When BeHgPb2S4 [P-42m, No. 111] is calculated with hybrid DFT (HSE06) (remark: doubtful: it includes the strain energy of another functional's geometry), the enthalpy of formation is -0.39 eV atom⁻¹. When the (110) face of Ca4Al2N [I41/amd, No. 141] (5.1 Å slab) is calculated with DFT (r2SCAN), the mean nearest-neighbour distance is 2.374 Å, the distance between the top and bottom atomic planes of the slab is 4.541 Å and the minimum distance between any two atoms is 2.121 Å. When the (110) surface of MoIr3Al2 [P4/mmm] (8.1 Å film) is calculated with vdW-DF3-opt1, the calculated E_g is 0.00 eV. When a neutral missing O atom (site 4 of 5) in ZnFePO5 [P-1, No. 2] (cell size N_atoms = 32) is calculated with DFT (r2SCAN), the calculated largest gap near E_F is 0.678 eV and the calculated ε(lowest unoccupied) − ε(highest occupied) is 0.678 eV. We ran hybrid DFT (HSE06) on neutral antisite Au on the Nb sublattice in NbAu2 [I4/mmm, No. 139] (27-site supercell, μ_Nb at the Nb-rich limit) (remark: doubtful: it includes the strain energy of another functional's geometry) and found that its E_f is 1.15 eV. When neutral antisite Au on the Sn sublattice (4-fold site) in Sr2Au4AgSn3 [P-4m2, No. 115] (30-atom supercell, elemental reference states) is calculated with GAM (remark: doubtful: it includes the strain energy of another functional's geometry), the E_f is 0.18 eV. We ran TPSSh on a neutral Se vacancy (next to 1 La, 2 Sc and 3 Tl) in LaScTl2Se4 [P2/m] (32-atom cell) and found that its calculated largest gap near E_F is 0.968 eV and its calculated ε(lowest unoccupied) − ε(highest occupied) is 0.681 eV. We ran DFT (r2SCAN) on Cl substituting for O in Sr2CoO2Br2 [I4/mmm] (1 in 10) and found that its average DOS within approximately ±0.4 eV of the Fermi level is 0.130 states/eV per atom, its spin polarisation in the vicinity of the Fermi level is -61.01 %, its net μ_spin per cell is 13.17 μB and its highest spin moment of any atom is 2.396 μB. When Ba2MgCu3As4 [P-4m2] is calculated with DFT (r2SCAN), the average DOS within approximately ±0.4 eV of the Fermi level is 0.212 states/eV per atom. When the (100) face of RhPt2B [Pmmn, No. 59] (6.9 Å slab) is calculated with hybrid DFT (HSE06), the average DOS within approximately ±0.2 eV of the Fermi level is 0.521 states/eV per atom. When neutral interstitial H in WRuIr2O8 [Cmm2, No. 35] (cell size N_atoms = 24) is calculated with DFT-PBEsol, the average DOS within approximately ±0.4 eV of the Fermi level is 0.457 states/eV per atom. When a neutral Br vacancy in Ga2Te2BrI [Cm] (36-atom cell) is calculated with Hartree-Fock, the calculated largest gap near E_F is 6.949 eV and the calculated ε(lowest unoccupied) − ε(highest occupied) is 6.949 eV. When the (001) face of SrPO3F [P21/c, No. 14] (3.4 Å slab) is calculated with DFT-PBEsol, the ionization potential (IP) is 6.63 eV. When the (10-10) surface of Ca3RhGa3Ge2 [P-62m] (17.8 Å film) is calculated with BEEF-vdW, the average DOS within approximately ±0.2 eV of the Fermi level is 0.611 states/eV per atom. We ran BEEF-vdW on Sn2CdHgSe4 [Pm, No. 6] and found that its ΔE_mix vs. R3m SnHgSe2 and R3m SnCdSe2 is 0.829 meV/atom. We ran vdW-DF-C09 on the neutral Ti self-interstitial in Ti4P3 [I-43d, No. 220] (cell size N_atoms = 28) and found that its average DOS within approximately ±0.4 eV of the Fermi level is 0.669 states/eV per atom.